Calculated properties

Formula  Case  Functional  Remark  E_vac − E_VBM [eV]
SrH2S2  freestanding sheet, bilayer, one layer rotated by 180°, H directly above H  r²SCAN+D3(BJ)  -  5.52
BSe  freestanding sheet, bilayer, one layer rotated by 180°, Se at the hollow site  MS-B86bl  -  5.49
Po3Bi2  sheet, two layers, parallel, Po over a deeper Po  r²SCAN+D3(BJ)  -  4.82
CaTlSCl  freestanding sheet, 2L, θ = 180°, Tl atop S  HSE12s  doubtful  7.57
GaAlSeS  freestanding sheet, bilayer, one layer rotated by 180°, Se directly above Se  r²SCAN-L  doubtful  5.06
ordered In0.5Ga0.5Se  freestanding sheet  DFT (LDA)  doubtful  6.01
Po2Bi2S  freestanding sheet, bilayer, parallel stacking, Po over Bi  r²SCAN+D4  -  4.99
LuOBr  freestanding sheet, two monolayers in the same orientation, bromine above bromine  vdW-DF-C09  -  7.03
Sb2SSe2  freestanding sheet, bilayer, one layer rotated by 180°, Se directly above Se  r²SCAN+D3(BJ)  -  5.42
NiO2  sheet, two layers, parallel, O over Ni  DFT (LDA)  -  8.19
Ga2TeSe  sheet, two layers, parallel, Se over a hollow  HSEsol  doubtful  5.30
Te2Se  sheet, two layers, parallel, Te over Te  DFT (LDA)  doubtful: a label or description may not fit the structure that was computed  5.78
Mg2Ga2S5  sheet  rVV10  -  5.69
Sc2Se3  freestanding sheet  rev-vdW-DF2  -  6.40
VSe2H  freestanding sheet  HSE06+D3  -  6.33
SiS2  freestanding sheet, bilayer, one layer rotated by 180°, S over deeper-lying S  HSE12s  -  7.08